Q: What does r2SCAN+rVV10 give for the (10-10) surface of Ba3O (space group P63/mcm)?
A: The E_surf is 0.29 J/m².

Task: estimate the r²SCAN result for Cu5HgSe4Sn2Te4 (space group P2).
Answer: ρ_calc 6.29 g/cm³, energy above the convex hull of competing phases 21 meV atom⁻¹, cohesive energy (E_coh) 3.10 eV per atom and total density of states (TDOS) at EF 0.33 per eV per atom